Simulation summary

Formula & Space group & Method & Remark & Formation energy referenced to the Pm phases of Ga6NP3As2 and Al6NP3As2 [meV/atom] \\
\hline
Al3As2Ga3NP3 & Pm & WC & doubtful: it includes the strain energy of another functional's geometry & 12.50 \\